Simulation summary

interstitial hydrogen in amorphous Ga2O3, S7 (180-atom structural model); HISS + transition-state theory with r²SCAN prefactors (remark: a learned potential made the glass; the activation energy is too high, to judge by measurements); common logarithm of the defect's diffusion coefficient in cm² s⁻¹, charge state +1, 100 °C -19.7; common logarithm of the defect's diffusion coefficient in cm² s⁻¹, charge state +1, 200 °C -15.8
amorphous In-Ga-Zn oxide (In:Ga:Zn = 1:4:1), O atom (bonded to 3 Ga; 2.65 Å from the defect) at an O vacancy (charge 0; the missing O was bonded to 1 In, 2 Ga and 1 Zn; nearest metals Ga at 1.5 Å, Zn at 1.7 Å, Ga at 2.3 Å, In at 2.3 Å and Ga at 3.5 Å); r²SCAN (remark: such values missed their lab check; a learned potential made the glass); ¹⁷O quadrupole coupling constant (C_Q) 4.73 MHz; EFG asymmetry parameter η 0.52
SiCl3I/CoSi2(110) with mixed Co/Si termination; rev-vdW-DF2 (remark: this method missed its lab check); Ead (negative = bound) -0.71 eV; ΔE_form (ref. HCl(g), SiH4(g), HI(g), H2(g)) -3.71 eV
initially unpassivated GaAs(110) with oxygen adsorbed to an areal density of 2.2 atoms/nm², removal of one surface atom as Ga(g), periodic surface cell, 1.35 nm² in area; RPBE//r²SCAN+rVV10 (remark: not checked against measurements; a rebuilt layer, which a real surface needn't reach; an upper bound); minimum removal energy over the sites sampled, any ligands coming from the surface 5.29 eV